{"formula": "TaAs", "sg": "P-62m, hexagonal", "xc": "r²SCAN", "ρ_calc [g/cm3]": 10.65, "mean nearest-neighbor separation [angstrom]": 2.523, "a [angstrom]": 6.472, "length of lattice vector c [angstrom]": 3.299, "mean As-site bond distance (CN = 5) [angstrom]": 2.580}
{"formula": "Heusler MnFe2Si", "case": "(001)-plane biaxial strain: -1%", "xc": "PBEsol", "ρ_calc [g/cm3]": 7.704, "mean nearest-neighbor separation [angstrom]": 2.389, "minimum first-shell coordination distance d_min of Mn [angstrom]": 2.389, "longest Mn–neighbour distance in the first coordination sphere [angstrom]": 2.389, "relative change in the (001) interplanar spacing [%]": 1.758}
{"formula": "BaLa2Ir", "sg": "R-3m, rhombohedral", "xc": "PBEsol", "ρ_calc [g/cm3]": 6.556, "mean nearest-neighbor separation [angstrom]": 3.185, "a [angstrom]": 4.211, "length of lattice vector c [angstrom]": 30.06, "mean Ir-site bond distance (CN = 6) [angstrom]": 2.843}
{"formula": "Ga2S2ClI", "sg": "Pmm2", "xc": "rev-vdW-DF2", "ρ_calc [g/cm3]": 4.251, "mean nearest-neighbor separation [angstrom]": 2.485, "a [angstrom]": 3.602, "lattice constant b [angstrom]": 5.046, "length of lattice vector c [angstrom]": 7.865, "mean Ga-site bond distance (CN = 6) [angstrom]": 2.521}